Computed values

r²SCAN, with independent particles predicts that Ti2CN in R-3m, rhombohedral has an Im(ñ) of the film at 193 nm of 2.21 and a Re(ñ) of the film at 193 nm of 2.08. r²SCAN with the gap of HSE06, with independent particles gives ZnBaOSe in R3m, rhombohedral an Im(ñ) of the film at 193 nm of 1.13 and a Re(ñ) of the film at 193 nm of 2.52. r²SCAN, with independent particles gives NiAs-type SnIr an Im(ñ) of the film at 193 nm of 2.48, a Re(ñ) of the film at 193 nm of 1.65 and a thickness giving an optical density (OD) of 3 at a wavelength of 193 nm of 43 nm. r²SCAN, with independent particles gives niobium monoxide in Pm-3m, cubic an Im(ñ) of the film at 193 nm of 1.67, a Re(ñ) of the film at 193 nm of 1.63 and a thickness giving an optical density (OD) of 3 at a wavelength of 193 nm of 65 nm. r²SCAN with the gap of HSE06, with independent particles predicts that PdMg2H4 in C2/c, monoclinic has an Im(ñ) of the film at 193 nm of 1.55 and a Re(ñ) of the film at 193 nm of 1.54. r²SCAN with the gap of HSE06, with independent particles predicts that indium(III) nitride in Pbca, orthorhombic has an Im(ñ) of the film at 193 nm of 1.17 and a Re(ñ) of the film at 193 nm of 2.07. r²SCAN with the gap of HSE06, with independent particles predicts that Nb2Ta2SnTi3Al4O24 in Pm, monoclinic has an Im(ñ) of the film at 193 nm of 1.15 and a Re(ñ) of the film at 193 nm of 2.23. r²SCAN+rVV10 with the gap of HSE06, with independent particles gives BiNaO2 in C2/c, monoclinic an Im(ñ) of the film at 193 nm of 1.43 and a Re(ñ) of the film at 193 nm of 2.07. r²SCAN with the gap of HSE06, with independent particles predicts that silicon disulfide in I-42d, tetragonal has an Im(ñ) of the film at 193 nm of 0.70 and a Re(ñ) of the film at 193 nm of 2.30. r²SCAN with the gap of HSE06, with independent particles predicts that SrZnOS in R3m has an Im(ñ) of the film at 193 nm of 0.96 and a Re(ñ) of the film at 193 nm of 2.59. r²SCAN, with independent particles predicts that Pd3LaO4 in Pm-3n, cubic has an Im(ñ) of the film at 193 nm of 1.44 and a Re(ñ) of the film at 193 nm of 1.90. r²SCAN+D4 with the gap of HSE06, with independent particles gives Cd2Te3I2Br2 in P-3m1, trigonal an Im(ñ) of the film at 193 nm of 1.28 and a Re(ñ) of the film at 193 nm of 1.97. r²SCAN, with independent particles gives hcp cobalt in P63/mmc, hexagonal an Im(ñ) of the film at 193 nm of 1.42, a Re(ñ) of the film at 193 nm of 1.11 and a thickness giving an optical density (OD) of 3 at a wavelength of 193 nm of 78 nm. r²SCAN+rVV10, with independent particles predicts that Al3W4B4 in Immm, orthorhombic has an Im(ñ) of the film at 193 nm of 2.52, a Re(ñ) of the film at 193 nm of 2.43 and a thickness giving an optical density (OD) of 3 at a wavelength of 193 nm of 41 nm. r²SCAN, with independent particles predicts that Hf4AlSe8 in F-43m, cubic has an Im(ñ) of the film at 193 nm of 2.14, a Re(ñ) of the film at 193 nm of 2.53 and a thickness giving an optical density (OD) of 3 at a wavelength of 193 nm of 48 nm. r²SCAN, with independent particles predicts that Gd2RuN3 in Immm has an Im(ñ) of the film at 193 nm of 1.48 and a Re(ñ) of the film at 193 nm of 2.38. r²SCAN, with independent particles predicts that TcOs2Al3Ge2 in P4/mmm has an Im(ñ) of the film at 193 nm of 2.76, a Re(ñ) of the film at 193 nm of 2.40 and a thickness giving an optical density (OD) of 3 at a wavelength of 193 nm of 37 nm. r²SCAN, with independent particles gives Mo2GeAs in P-6m2, hexagonal an Im(ñ) of the film at 193 nm of 3.00, a Re(ñ) of the film at 193 nm of 2.45 and a thickness giving an optical density (OD) of 3 at a wavelength of 193 nm of 34 nm. r²SCAN with the gap of HSE06, with independent particles predicts that GeOS in I212121, orthorhombic has an Im(ñ) of the film at 193 nm of 1.04 and a Re(ñ) of the film at 193 nm of 2.24. r²SCAN with the gap of HSE06, with independent particles predicts that Ta2ZrMg5N8 in P-1, triclinic has an Im(ñ) of the film at 193 nm of 1.25 and a Re(ñ) of the film at 193 nm of 2.19. r²SCAN, with independent particles gives RuAl3 in I4/mmm an Im(ñ) of the film at 193 nm of 2.75, a Re(ñ) of the film at 193 nm of 1.84 and a thickness giving an optical density (OD) of 3 at a wavelength of 193 nm of 38 nm. r²SCAN, with independent particles predicts that palladium cobaltate delafossite has an Im(ñ) of the film at 193 nm of 1.54, a Re(ñ) of the film at 193 nm of 1.67 and a thickness giving an optical density (OD) of 3 at a wavelength of 193 nm of 70 nm. r²SCAN+rVV10 with the gap of HSE06, with independent particles gives WHgS2 in P-3m1, trigonal an Im(ñ) of the film at 193 nm of 2.08, a Re(ñ) of the film at 193 nm of 2.15 and a thickness giving an optical density (OD) of 3 at a wavelength of 193 nm of 50 nm. r²SCAN, with independent particles gives Ir3Ge2Te in Pnma, orthorhombic an Im(ñ) of the film at 193 nm of 2.57, a Re(ñ) of the film at 193 nm of 2.26 and a thickness giving an optical density (OD) of 3 at a wavelength of 193 nm of 40 nm. r²SCAN+rVV10, with independent particles gives Ru4GaGe3 in R3 an Im(ñ) of the film at 193 nm of 2.45, a Re(ñ) of the film at 193 nm of 2.63 and a thickness giving an optical density (OD) of 3 at a wavelength of 193 nm of 42 nm. r²SCAN+rVV10 with the gap of HSE06, with independent particles gives In4Hg2O2SeS4Cl2 in Pm, monoclinic an Im(ñ) of the film at 193 nm of 1.27 and a Re(ñ) of the film at 193 nm of 2.26. r²SCAN with the gap of HSE06, with independent particles gives Na2AgPS4 in I-42m an Im(ñ) of the film at 193 nm of 1.45 and a Re(ñ) of the film at 193 nm of 2.69. r²SCAN, with independent particles predicts that BeIr2LaSi in I4mm, tetragonal has an Im(ñ) of the film at 193 nm of 1.96, a Re(ñ) of the film at 193 nm of 1.95 and a thickness giving an optical density (OD) of 3 at a wavelength of 193 nm of 54 nm. r²SCAN, with independent particles gives Al4B9 in R-3m an Im(ñ) of the film at 193 nm of 2.44, a Re(ñ) of the film at 193 nm of 2.62 and a thickness giving an optical density (OD) of 3 at a wavelength of 193 nm of 42 nm. r²SCAN, with independent particles gives Mn2Ni8Ga3Al2Si in R-3m an Im(ñ) of the film at 193 nm of 2.13, a Re(ñ) of the film at 193 nm of 2.10 and a thickness giving an optical density (OD) of 3 at a wavelength of 193 nm of 49 nm. r²SCAN, with independent particles predicts that NbV2O7 in Pa-3 has an Im(ñ) of the film at 193 nm of 1.05 and a Re(ñ) of the film at 193 nm of 1.54. r²SCAN with the gap of HSE06, with independent particles gives ScYNa2SeS3 in R3m, rhombohedral an Im(ñ) of the film at 193 nm of 1.17 and a Re(ñ) of the film at 193 nm of 2.17.